According to r2SCAN+rVV10, TlAuBr4 [C2/m, monoclinic] has a mean electron effective mass of 0.64 electron masses.

At the SCAN level, Al4InAs3Sb2 [Cm, monoclinic] shows a mean electron effective mass of 0.10 electron masses.

According to r2SCAN+D3(BJ)-ATM, GaAl3Au4Zr4 [P-43m, cubic] has a mean electron effective mass of 0.42 electron masses.

At the LAK level, ordered KI0.75Cl0.25 [Pm-3m, cubic] shows a mean electron effective mass of 0.36 electron masses.

At the HSE06 level, MgHgGePbP4 [I-4, tetragonal] shows a mean electron effective mass of 0.08 electron masses.

At the r2SCAN+D3(BJ) level, a 2D slab of ZrTeS4 [P2/m, monoclinic] (1 layer) (remark: doubtful) shows a mean electron effective mass of 0.22 electron masses.

At the rev-vdW-DF2 level, a 2D slab of SnZrTe4 [Cmc21, orthorhombic] (1 layer) (remark: doubtful: two programs disagree under rev-vdW-DF2) shows a mean electron effective mass of 0.63 electron masses.

According to r2SCAN, Nb3TaSc4O16 [C2, monoclinic] has a mean electron effective mass of 2.61 electron masses.

At the LDA level, ordered ZrSe0.25S1.75 [R3m, rhombohedral] (remark: doubtful: the gap is so narrow that the bands may be inverted) shows a mean electron effective mass of 0.24 electron masses.

At the PBEsol level, Pb4SSeTe2 [C2/m] (remark: doubtful) shows a mean electron effective mass of 0.12 electron masses.

At the LAK level, BiLaK2Se4 [P2/m, monoclinic] (remark: doubtful) shows a mean electron effective mass of 0.39 electron masses.

According to rMS-RPBEl, Al2Ga3NP4 [Cm, monoclinic] has a mean electron effective mass of 0.18 electron masses.

According to r2SCAN+rVV10, ReLiNaI6 [P312, trigonal] (remark: not the ground state; doubtful) has a mean electron effective mass of 1.16 electron masses.

At the HSE06 level, AuAgK2SeS [Cm, monoclinic] shows a mean electron effective mass of 0.23 electron masses.

At the r2SCAN level, Pb2GeO4 [Pmc21] shows a mean electron effective mass of 0.38 electron masses.

According to TASK, HgTl2Br4 [C2/m, monoclinic] has a mean electron effective mass of 0.58 electron masses.

At the r2SCAN+D3(BJ) level, a 2D slab of In2S3 (diindium trisulfide) [Pbam, orthorhombic] (2 layers) shows a mean electron effective mass of 0.27 electron masses.

According to r2SCAN, Ba3Sr2SnS6 [C2] (remark: doubtful) has a mean electron effective mass of 0.47 electron masses.

According to r2SCAN, HfGeSi2O8 [Cmm2, orthorhombic] has a mean electron effective mass of 0.48 electron masses.

At the HSEsol level, Cu2GeS2Te [Imm2, orthorhombic] shows a mean electron effective mass of 0.25 electron masses.

According to rSCAN, Al2CuAsSe2 [F222, orthorhombic] has a mean electron effective mass of 0.20 electron masses.

At the LDA level, Ga2Al3InSe5S [Cm, monoclinic] (remark: doubtful) shows a mean electron effective mass of 0.38 electron masses.

According to LDA, AlGeP [P3m1, trigonal] has a mean electron effective mass of 0.34 electron masses.

According to PBEsol, Ti4N4SO [Cm] has a mean electron effective mass of 1.03 electron masses.